Simulation summary

Calculations on RhIr<sub>2</sub> intermetallic in P4/mmm with r2SCAN yield an average Bader volume of Rh of 13.1 Å^3 and an average Bader volume of Ir of 14.5 Å^3.

Calculations on MgMn2O(PO4)2 in Pnma with r2SCAN+U yield an average Bader volume of Mg of 5.7 Å^3, an average Bader volume of Mn of 8.1 Å^3, an average Bader volume of P of 2.7 Å^3 and an average Bader volume of O of 14.7 Å^3.

With r2SCAN, we obtain for HoGa2 in P6/mmm an average Bader volume of Ho of 17.7 Å^3 and an average Bader volume of Ga of 21.7 Å^3.

Calculations on LaZn9Ga3 in C2/m with r2SCAN yield an average Bader volume of La of 22.3 Å^3, an average Bader volume of Zn of 15.5 Å^3 and an average Bader volume of Ga of 17.4 Å^3.

With r2SCAN+rVV10, we obtain for the cesium rubidium yttrium chloride Cs<sub>2</sub>RbYCl<sub>6</sub> in Pmmn an average Bader volume of Cs of 39.8 Å^3, an average Bader volume of Rb of 27.0 Å^3, an average Bader volume of Y of 13.6 Å^3 and an average Bader volume of Cl of 35.5 Å^3.

Calculations on Rh8Pt3 in C2/m with r2SCAN yield an average Bader volume of Rh of 13.6 Å^3 and an average Bader volume of Pt of 15.7 Å^3.

With r2SCAN, we obtain for Ba2SrAg3 in P4/mmm an average Bader volume of Ba of 30.2 Å^3, an average Bader volume of Sr of 21.4 Å^3 and an average Bader volume of Ag of 37.7 Å^3.

Calculations on C<sub>14</sub>H<sub>16</sub>N<sub>2</sub>O<sub>8</sub>Zn in P-1 with r2SCAN+rVV10 yield an average Bader volume of N of 9.7 Å^3, an average Bader volume of H of 4.3 Å^3, an average Bader volume of Zn of 8.8 Å^3, an average Bader volume of C of 8.9 Å^3 and an average Bader volume of O of 16.0 Å^3.

With r2SCAN+rVV10, we obtain for C<sub>10</sub>H<sub>10</sub>ClNO<sub>3</sub> in P2<sub>1</sub> an average Bader volume of C of 8.9 Å^3, an average Bader volume of H of 5.7 Å^3, an average Bader volume of O of 15.4 Å^3, an average Bader volume of N of 10.7 Å^3 and an average Bader volume of Cl of 30.7 Å^3.

With r2SCAN+U, we obtain for CrReO4 in C2/m an average Bader volume of Cr of 7.4 Å^3, an average Bader volume of Re of 9.9 Å^3 and an average Bader volume of O of 11.1 Å^3.

Calculations on the lanthanum iridium oxide LaIrO<sub>3</sub> in Pnma with r2SCAN yield an average Bader volume of La of 17.0 Å^3, an average Bader volume of Ir of 13.3 Å^3 and an average Bader volume of O of 11.1 Å^3.

With r2SCAN+U, we obtain for orthorhombic Li<sub>3</sub>FeF<sub>6</sub> an average Bader volume of Li of 2.9 Å^3, an average Bader volume of Fe of 7.2 Å^3 and an average Bader volume of F of 14.1 Å^3.

Calculations on LaYGa<sub>6</sub> intermetallic in P4/mmm with r2SCAN yield an average Bader volume of La of 21.2 Å^3, an average Bader volume of Y of 15.6 Å^3 and an average Bader volume of Ga of 21.3 Å^3.

With r2SCAN, we obtain for Sr<sub>2</sub>AgAu<sub>3</sub> intermetallic in Cm an average Bader volume of Sr of 19.1 Å^3, an average Bader volume of Ag of 24.3 Å^3 and an average Bader volume of Au of 28.8 Å^3.

With r2SCAN, we obtain for the strontium rhodium silicide Sr<sub>3</sub>Rh<sub>4</sub>Si<sub>4</sub> in I-43m an average Bader volume of Sr of 18.1 Å^3, an average Bader volume of Rh of 22.1 Å^3 and an average Bader volume of Si of 18.4 Å^3.

With r2SCAN, we obtain for TiIr<sub>4</sub>Zn<sub>2</sub>Ga intermetallic in P4/mmm an average Bader volume of Ti of 8.3 Å^3, an average Bader volume of Ir of 18.3 Å^3, an average Bader volume of Zn of 9.6 Å^3 and an average Bader volume of Ga of 9.8 Å^3.